| formula | case | functional | remark | longitudinal sound speed along c at open circuit [km/s] |
|---|---|---|---|---|
| wurtzite GaN with Zn on 8.33% of the cation sites and Hf on 8.33% of the cation sites | stress-free, one quasi-random Ga40Zn4Hf4N48 cell | DFT-LDA | not checked against measurements | 7.24 |
| strontium- and titanium-codoped wurtzite GaN, with 4.17% and 4.17% of cation sites occupied, respectively | relaxed lattice parameters and positions (zero stress), one Ga44Sr2Ti2N48 SQS, no configurational averaging | r2SCAN+rVV10 | not checked against measurements | 7.74 |
| wurtzite-type Al0.75Sc0.25N with indium substituted on 16.7% of the cation sites | relaxed lattice parameters and positions (zero stress), one Al28Sc12In8N48 SQS, no configurational averaging | HSE | - | 8.24 |
| wurtzite-type AlN with lutetium substituted on 16.7% of the cation sites | (0001) film, in-plane biaxial strain -3%, a single quasi-random Al40Lu8N48 configuration | GGA-PBEsol | not checked against measurements | 8.41 |
| wurtzite Al0.75Sc0.25N:Hf with 6.25% cation-site substitution and 2.08% of cation sites vacant for charge compensation | relaxed lattice parameters and positions (zero stress), one Al32Sc12Hf3N48 SQS, no configurational averaging | GGA-PBEsol | - | 7.99 |
| wurtzite-type Al0.67Sc0.33N with lanthanum substituted on 8.33% of the cation sites | (0001) film, in-plane biaxial strain +1%, a single quasi-random Al28Sc16La4N48 configuration | GGA-PBEsol | not checked against measurements | 7.78 |
| wz-AlN with B on 8.33% of all cation sites, ordered into alternate cation layers along c | Al44B4N48 cell at its equilibrium lattice parameters | DFT-LDA | - | 11.15 |
| oxygen-doped wurtzite AlN (6.25% of the anion sites) with 2.08% compensating cation vacancies | (0001) film, biaxial misfit strain -1%, Al47N45O3 computational cell | r2SCAN+rVV10 | not checked against measurements | 11.22 |
| wurtzite-type Al0.75Sc0.25N with boron substituted on 8.33% of the cation sites | (0001) film, in-plane biaxial strain -1%, a single quasi-random Al32Sc12B4N48 configuration | r²SCAN | not checked against measurements | 9.56 |
| wurtzite GaN with Sr on 12.5% of the cation sites and Ti on 12.5% of the cation sites | stress-free, one quasi-random Ga36Sr6Ti6N48 cell | GGA-PBEsol | not checked against measurements | 6.93 |
| wurtzite AlN with In on 8.33% of the cation sites and Lu on 8.33% of the cation sites | stress-free, one quasi-random Al40In4Lu4N48 cell | DFT-LDA | - | 8.73 |
| wurtzite-type GaN with lanthanum substituted on 8.33% of the cation sites | (0001) film, in-plane biaxial strain +1%, a single quasi-random Ga44La4N48 configuration | r2SCAN+rVV10 | not checked against measurements | 7.39 |
| wurtzite-type AlN with scandium substituted on 8.33% of the cation sites | (0001) film, in-plane biaxial strain -3%, a single quasi-random Al44Sc4N48 configuration | DFT-LDA | not checked against measurements | 11.00 |
| wurtzite-type Ga0.75Sc0.25N with lanthanum substituted on 8.33% of the cation sites | relaxed lattice parameters and positions (zero stress), one Ga32Sc12La4N48 SQS, no configurational averaging | r²SCAN | not checked against measurements | 6.76 |
| wurtzite-type Al0.75Sc0.25N with lanthanum substituted on 16.7% of the cation sites | (0001) film, in-plane biaxial strain +2%, a single quasi-random Al28Sc12La8N48 configuration | r²SCAN | not checked against measurements | 7.42 |
| gallium- and lanthanum-codoped wurtzite AlN, with 8.33% and 8.33% of cation sites occupied, respectively | relaxed lattice parameters and positions (zero stress), one Al40Ga4La4N48 SQS, no configurational averaging | HSE | - | 9.42 |